DFT results

formula  symmetry  system  functional  ν (Hill average)  longitudinal sound speed in the polycrystalline material [km s⁻¹]  transverse wave speed cT in a polycrystalline solid [km s⁻¹]  θD from the mean sound velocity [K]
Ba4Pd  Pm-3m  same cell size and shape as Ba4Ni  PBEsol  0.263  2.635  1.494  137.6
CaMnAl6  P4/mmm  -  LDA  0.290  6.548  3.562  450.3